HSE06 predicts that an oxygen vacancy neighboring hydrogen at an interstitial site in corundum (aluminum oxide) (charge 0, spin 1/2, about C1 symmetry, nucleus: Al with 5 O at 1.87 to 2.02 Å, with the most spin) (remark: this charge is never the stable one; the isotropic part lacks core polarization) has an isotropic ²⁷Al hyperfine coupling a of 821 MHz and an axial ²⁷Al hyperfine coupling b (A∥ = a + 2b) of 30.1 MHz.